DFT results

Within LDA, a neutral Ga vacancy (next to 3 Ru and 6 Sc) in ScRuGa in P-62m (27-atom cell, from the pure elements) (remark: doubtful: it includes the strain energy of another functional's geometry) is found to have a formation energy of 2.57 eV.
Within PBEsol, a neutral V vacancy in Ca2VIr3 in P63/mmc (36-atom cell, from the pure elements) is found to have a formation energy of 2.72 eV.
Within MACE-MPA-0 (machine-learned potential), a neutral H interstitial in BeH2 in I-42d (48-atom cell, Be-rich) is found to have a formation energy of 1.46 eV.
The Vac_Sc⁰ defect (site 4 of 4) in Al2HfSc9 in P4/mmm (pure-element reservoirs, 24-atom supercell) was studied in PBEsol, where its formation energy equals 1.96 eV.
Within HSE06, the Vac_Pd⁰ defect (next to 6 In and 3 La) in InPdLa in P31m (pure-element reservoirs, 27-atom supercell) (remark: doubtful: it includes the strain energy of another functional's geometry) is found to have a formation energy of 2.12 eV.
The Vac_Na⁰ defect (9-fold site) in CdNa4As2 in R-3m (pure-element reservoirs, 28-atom supercell) was studied in PBEsol, where its formation energy equals 1.65 eV.
The Sb_Au⁰ defect in AgAuSb in F-43m (pure-element reservoirs, 24-atom supercell) was studied in r2SCAN+SOC, where its formation energy equals 1.30 eV.
Within SevenNet-0 (machine-learned potential), the Hf_Co⁰ defect in HfCo2CSi in Cmcm (pure-element reservoirs, 30-atom supercell) is found to have a formation energy of 1.62 eV.
The Vac_S⁰ defect in CaSO4 in I4_1/a (pure-element reservoirs, 24-atom supercell) was studied in MACE-MPA-0 (machine-learned potential), where its formation energy equals 8.87 eV.
Within MACE-MPA-0 (machine-learned potential), the Vac_Cu⁰ defect in CuNiRu2 in P4/mmm (pure-element reservoirs, 36-atom supercell) is found to have a formation energy of 1.46 eV.
Within PBEsol, a neutral Cu-on-Ni antisite in NiCu4 in I4/mmm (25-atom cell, Ni-rich) is found to have a formation energy of -0.10 eV.
Within LDA, a neutral Sb interstitial in In3Al3As4Sb2 in Cm (36-atom cell, from the pure elements) (remark: doubtful: it includes the strain energy of another functional's geometry) is found to have a formation energy of 2.42 eV.